A C atom (in C2H5Zn; bonded to 2 H, C and Zn) of the adsorbed product of the step O-H* + ZnEt2 → O-ZnEt* + C2H6 on (OH + H)/GaAs(110) (one Ga-OH bond per top Ga, one As-H bond per top As) (coverage 0.74 × 10¹⁴ cm⁻²) was studied in r2SCAN on r2SCAN+rVV10 geometries (remark: the surface is metastable, as it has a lower form; the product may have lower forms), where its Bader charge of C (ground state) equals -0.21 e, its Bader charge of C (with the core hole, counting its charge) equals -1.11 e and its adsorbate's gain of Bader electrons with the core hole (which overstates the charge transfer) equals 0.20.
Within r2SCAN on r2SCAN+rVV10 geometries, a C atom (in C4H12HfN2; bonded to 3 H and N; one of 4 alike) of the adsorbed product of the step O-H* + O-Hf(NMe2)3* → (O)2Hf(NMe2)2* + HNMe2 (earlier: Hf(NMe2)4 binds at O-H and loses NMe2 as HNMe2) on am-Ta2O5 with a surface OH concentration of 4.7 per nm² (coverage 0.79 × 10¹⁴ cm⁻²) (remark: one small patch, and a learned potential made the glass; the surface is metastable, as it has a lower form; the product may have lower forms) is found to have a Bader charge of C (ground state) of 0.37 e, a Bader charge of C (with the core hole, counting its charge) of -0.74 e, an adsorbate's gain of Bader electrons with the core hole (which overstates the charge transfer) of 0.13 and a range of the initial-state C 1s shifts over the like atoms (highest less lowest) of 0.44 eV.
Within r2SCAN on r2SCAN+rVV10 geometries, a C atom (bonded to H, O and 2 C) of intact adsorbed iPrOH on bare β-Ga2O3(010) (coverage 0.73 per nm²) (remark: the surface is metastable, as it has a lower form) is found to have a Bader charge of C (ground state) of 0.43 e, a Bader charge of C (with the core hole, counting its charge) of -0.57 e and an adsorbate's gain of Bader electrons with the core hole (which overstates the charge transfer) of 0.14.
A C atom (bonded to 3 H and Hf) of intact adsorbed HfCp2Me2 on dried amorphous SiO2, with strained, exposed Si and 1.4 free OH per nm² (coverage 0.69 per nm²) was studied in r2SCAN on r2SCAN+rVV10 geometries (remark: one small patch, and a learned potential made the glass; the surface is metastable, as it has a lower form; partly dissociated, with a bond stretched by over 18%; at best metastable, as a reacted form is lower), where its Bader charge of C (ground state) equals -0.51 e, its Bader charge of C (with the core hole, counting its charge) equals -1.23 e and its adsorbate's gain of Bader electrons with the core hole (which overstates the charge transfer) equals 0.08.